First-principles data

| formula | symmetry | system | theory | remark | E_form [eV] |
|---|---|---|---|---|---|
| V2WSi6 | C222 | neutral W vacancy, 36-atom cell, from the pure elements | PBEsol | - | 2.9 |
| GeSi5 | R3 | neutral Si-on-Ge antisite (site 1 of 2), 48-atom cell, Si-rich | HSE06 | doubtful: it includes the strain energy of another functional's geometry | 0.1 |